Calculated properties

ωB97M-V/SMD//B3LYP-D4 with no outer waters predicts that aqueous [Hf(C2H5NO2)(OH)2(H2O)3]²⁺ (distorted pentagonal bipyramidal, singlet, ligand bound by 2 carboxyl O, protonated at amine N; ligand, in any protonation state: glycinate) has a lowest Wiberg bond order from Hf to the ligand's carboxyl O of 0.30, a highest Wiberg bond order from Hf to the ligand's carboxyl O of 0.32, a lowest Wiberg bond order from Hf to hydroxide of 0.86, a highest Wiberg bond order from Hf to hydroxide of 1.05, a lowest Wiberg bond order from Hf to water of 0.32 and a highest Wiberg bond order from Hf to water of 0.39.
harmonic transition-state theory on optB88-vdW//rev-vdW-DF2 gives the decomposition of surface-bound CF3 to surface-bound CF2 and fluorine adatom on Cu(111) (remark: the same calculation in rev-vdW-DF2 missed its lab check on barriers) a log10 of the forward rate constant in s⁻¹ (200 °C) of 8.3, a log10 of the forward rate constant in s⁻¹ (300 °C) of 9.1, a log10 of the forward rate constant in s⁻¹ (400 °C) of 9.7 and a log10 of the backward rate constant in s⁻¹ (300 °C, per site at unit coverages) of 10.6.
r2SCAN+rVV10 gives charge-compensated Ba-doped tetragonal ZrO2 (P42/nmc) with Ba on 6.25% of cation sites and vacancies on 3.12% of O sites (polar-phase (111) in-plane lattice, ε∥ = 0%, this phase in its lowest-energy epitaxial orientation, single quasirandom Zr30Ba2O62 supercell) (remark: the tetragonal cell is distorted, and is tetragonal only on average) a density of 6.064 g/cm³ and an effective polar phonon frequency of 248 cm-1.
HSE06-D3(BJ)//r2SCAN+rVV10 gives a neutral Ge atom on Al's site in clean AlN(11-20) slab (A_cell = 1.07 nm²) (remark: its k-points omit Γ, so the gap may be too wide; the reference has a trapped carrier, so it depends on that one's depth) a calculated gap of the thin slab with its surface states (with Ge in the top atomic layer) of 2.23 eV, a highest occupied level of the slab (with Ge in the top atomic layer, relative to vacuum) of -5.21 eV, a lowest unoccupied level of the slab (with Ge in the top atomic layer, relative to vacuum) of -2.98 eV, a calculated gap of the thin slab with its surface states (with Ge in the second atomic layer) of 1.29 eV, a highest occupied level of the slab (with Ge in the second atomic layer, relative to vacuum) of -3.51 eV and a lowest unoccupied level of the slab (with Ge in the second atomic layer, relative to vacuum) of -2.22 eV.
rev-vdW-DF2 predicts that Ni(cyclo[CCHCHCHCH])Cp adsorbed on Ni/Si-terminated NiSi(111) has a net Bader charge on the adsorbate of -1.81 e, a work function change on adsorption (one adsorbate per 1.54 nm²) of -0.73 eV and a highest harmonic wavenumber of the adsorbate of 3126 cm-1.
r2SCAN predicts that cleavage through a sheet of Cd on Al sites in the (111) plane of cubic aluminium (#225) (3.63 Cd atoms/nm² (1 per 4 primitive surface cells), charge-neutral supercell, cleaved between atomic layers 2.30 Å apart) has a rigid separation energy (rigidly separated, far apart) of 1.593 J/m².
optB88-vdW//rev-vdW-DF2 gives the conversion of Mo(CO)6(g) + 2 O3(g) into elemental Mo(s) + 6 CO2(g) (remark: this method missed its lab check, putting depositions too far uphill) an electronic reaction energy of -16.53 eV, a reaction free energy with each gas at 1 bar (200 °C) of -17.91 eV, a reaction free energy with each gas at 1 bar (300 °C) of -18.23 eV and a reaction free energy with each gas at 1 bar (400 °C) of -18.53 eV.
ωB97M-V//ωB97X-D3(BJ) predicts that the gas-phase dissociative ionization e⁻ + NiF(dmamp) → Ni(dmamp)⁺ + F + 2 e⁻ (dmamp: 1-dimethylamino-2-methyl-2-propoxo) (remark: not checked against measurements) has a thermochemical threshold energy at 0 K of 11.66 eV.
r2SCAN+rVV10 gives one triplet O2 molecule in organosilicate glass (SiCOH) with one methyl group to three Si (modelled as Si30C10O55H30) (at one cell's bottleneck, centred 1.66 Å from the nearest atom of the undisturbed glass, closest contact O to H 2.32 Å, at the transition state) (remark: the glass is a bond-switching model; the search can miss sites where the gas takes an electron or reacts; what the saddle joins is unconfirmed; the top is approximate, as no saddle converged) a Bader charge of the molecule of -0.03 e, a share of the free molecule's spin that stays on it of 0.99, a bond length in the molecule of 1.224 Å, a largest displacement of an atom of the glass of 1.79 Å and a strain energy of the glass of 0.32 eV.
HSE06 predicts that an Li atom at an interstitial site inside a suspended 2H-MoTe2 monolayer (remark: the same atoms are lower as another defect; not checked against measurements) has a formation energy when neutral (from bcc Li) of 0.99 eV.
LDA predicts that Li/In co-doped zinc-blende ZnO (8.33% Li and 8.33% In, as fractions of cation sites) (relaxed lattice parameters and positions (zero stress), one Zn40Li4In4O48 SQS, no configurational averaging) (remark: not checked against measurements) has a lattice constant a of 4.513 Å.
scalar-relativistic r2SCAN predicts that the isolated neutral Cd–Hg diatomic system (lowest-lying electronic state obtained) has a highest occupied orbital energy (0.4 Å apart) of -5.75 eV, a highest occupied orbital energy (0.45 Å apart) of -5.95 eV, a highest occupied orbital energy (0.5 Å apart) of -5.67 eV, a highest occupied orbital energy (0.6 Å apart) of -1.70 eV, a highest occupied orbital energy (0.7 Å apart) of -3.42 eV and a highest occupied orbital energy (0.8 Å apart) of -4.55 eV.